DFT results

- monoclinic Be2 La2 O5 (space group C2/c): r2SCAN heat of formation -3.36 eV per atom